Calculations on H interstitial migration in C54 TiSi2 (path: the lowest for long-range travel along one line) with r²SCAN (remark: a rival form or path lies close; not checked against measurements) yield a minimum eigenvalue of ΔPij = Pij(saddle) − ⟨Pij(ground state)⟩, averaged over orientations, P being the elastic dipole tensor (positive for expansion) of -1.1 eV, an intermediate principal value of the saddle-point elastic dipole tensor relative to the orientation-averaged ground state (positive = expansive) of -0.8 eV and a largest principal value of the saddle-point elastic dipole tensor relative to the orientationally averaged ground-state dipole tensor (positive for lattice expansion) of 4.1 eV. With HSE06, we obtain for the vacancy-H pair (V(In)–H(i)) in CuAu-type In0.5Ga0.5As (ordered alloy, lowest-energy configuration for each charge state) (remark: not checked against measurements) a lowest principal value of the force dipole tensor at defect charge q = 0 (positive when it dilates the crystal) of -21.1 eV, an intermediate principal elastic dipole component, charge 0 (sign convention: positive = expansive) of -3.6 eV and a maximum eigenvalue of the elastic dipole tensor Pij for q = 0 (positive = expansive) of -1.8 eV. Calculations on an ordered monolayer of the thiol C12H26S (R-SH → RS* + H*, R = dodecyl, H* on a surface anion) on pristine m-HfO2(001) with r2SCAN+rVV10 on rev-vdW-DF2 geometries (remark: not checked against measurements; a small difference, which magnifies errors; at one density or more, includes a rearrangement of the surface) yield a reaction energy ΔEr per molecule inserted into the monolayer (from 2.53 to 3.79 molecules/nm², negative if downhill) of -2.8 eV. Calculations on the Pt interstitial in InP with r2SCAN+rVV10 yield a distance between Pt and its nearest neighbor P in the +2 charge state of 2.30 angstrom, a distance between Pt and its nearest neighbor P in the +1 charge state of 2.38 angstrom and a distance between Pt and its nearest neighbor P in the 0 charge state of 2.44 angstrom. Calculations on the As-H pair (As(Si)–H(i)) in α-quartz SiO2 (#154) (spin magnetic moments of 0 and 1 μB in charge states 0 and -1, respectively) with r²SCAN (remark: it has rearranged away from the named sites; one charge is never the lowest (negative U); such values missed their lab check) yield a Franck–Condon energy EFC in final charge state 0, from the ground-state geometry of initial charge state -1 of 2.65 eV. With ωB97M-V//ωB97X-D3(BJ), we obtain for the gas-phase ion-pair formation e⁻ + HfCp2(NH2) → HfCp(NH2)⁺ + Cp⁻ + e⁻ (remark: not checked against measurements) a minimum energy thermochemically required for the reaction at 0 K of 8.85 eV. With PBE0-D3(BJ)//ωB97X-D3(BJ), we obtain for gaseous Hf(NMe2)3(NEtMe) (name: tris(dimethylamido)(ethylmethylamido)hafnium) (remark: not checked against measurements; the ion is at best metastable) an EA (adiabatic) of -0.66 eV and a vertical detachment energy of the anion of 0.50 eV. With LDA on r2SCAN+rVV10 geometries, we obtain for a substrate-free film of 4 cation layers cut parallel to (0001) from a wurtzite-type GaN crystal (P63mc) (2×2 slab, positive and negative faces covered with OH⁻ and H⁺, respectively, at 3 per 35 Å² each) (remark: not checked against measurements) a surface energy γ (mean of both faces, relative to the crystal and free H2O at 0 K) of 0.16 J m-2 and an energy above the bulk hexagonal wurtzite phase (P63mc) plus free H2O at 0 K of 44.0 meV per cation.